First-principles data

DD-PBE0 on HSE06 geometries gives the point defect N_Al in AlN (-2 charge state, spin-1, near-Cs symmetry) a net spin on all the Al atoms of 0.13 electrons and a net spin on all the N atoms of 1.87 electrons. DD-PBE0 on HSE06 geometries gives the point defect Al_i in alpha-Al2O3 (q = +2, S = 1/2, approximately C3 symmetry) (remark: this charge is never the stable one) a net spin on all the Al atoms of 0.57 electrons and a net spin on all the O atoms of 0.43 electrons.